Simulation summary

formula	symmetry	method	shear modulus [GPa]	Young's modulus [GPa]	Poisson ratio	density [g/cm³]	hydrostatic bulk modulus [GPa]	universal anisotropy index
CrWAsO	P4/nmm, tetragonal	DFT-r2SCAN	40.3	108	0.35	7.80	108	2.8
AuCsCl3	Pm-3m, cubic	r2SCAN+rVV10	17.8	47.5	0.33	5.44	46.5	0.12